Computed values

Within PBEsol ΔSCF on r2SCAN+rVV10 geometries, a Sn atom (in C3H9Sn; bonded to 3 C, and to O of the surface) of the adsorbed product of the step O-H* + SnMe4 → O-SnMe3* + CH4 on hydroxyl-terminated wurtzite ZnO(0001) with bridging OH at a surface density of 5.6 nm⁻² (coverage 0.92 × 10¹⁴ cm⁻²) (remark: its lab check passed, but had no case like this; the slab has an unscreened polarization field; the slab's own field lowers the top's lines by roughly 0.2 eV against the substrate's; its calibration, in a metal, may not carry over; the product may have lower forms) is found to have a core-level Sn 3d5/2 binding energy (from the vacuum level of the adsorbate-free surface, calibrated to one measured line) of 489.72 eV.